Compound	Functional	Remark	Energy of a form that breaks surface bonds, relative to the lowest intact form [eV]
6-atom magnesium nucleus on the surface of monolayer MoSe₂	r²SCAN+rVV10	this method missed its lab check; reactions weren't searched for, so a lower one may exist	-2.00
Mg_3/C54-TiSi₂(001) (bare)	r²SCAN+rVV10	the thin slab distorts; the surface is metastable, as it has a lower form; this method missed its lab check; reactions weren't searched for, so a lower one may exist	-0.35
5-atom cobalt nucleus on the surface of monolayer MoTe₂	r²SCAN+rVV10	this method missed its lab check; reactions weren't searched for, so a lower one may exist	-4.44
Mn_6 on TiN(111):F, with F in all sites of the next N layer	r²SCAN+rVV10	an idealized termination; this method missed its lab check; reactions weren't searched for, so a lower one may exist	-0.98
5-atom W cluster on θ-TaN(0001) with a full layer of NH in the sites of the next N	DFT-PBEsol	an idealized termination; the same calculation in r2SCAN+rVV10 missed its lab check; reactions weren't searched for, so a lower one may exist	-6.79